DFT results

We ran DFT-PBEsol on RbNaZnS2 (space group C2/c) and found that its CBM effective mass is 0.26 m₀.